- Mg$_{5}$ZnO$_{6}$ in P-6m2, +2% biaxial strain parallel to (11-20): DFT-PBEsol (remark: without LO-TO splitting) highest phonon wavenumber at q = 0 (without LO–TO splitting) 585 cm^-1
- VGaF$_{6}$ in R-3, +2.25% biaxial strain parallel to (0001): SevenNet-l3i5 (machine-learned potential) (remark: without LO-TO splitting) highest phonon wavenumber at q = 0 (without LO–TO splitting) 646 cm^-1